compound, space group, method, E_form [eV/atom]
Sm2Ru2Sn, C2/c, r2SCAN, -0.51
MnMo₁₇S₃₆, Amm2, HSE06+D3, -0.91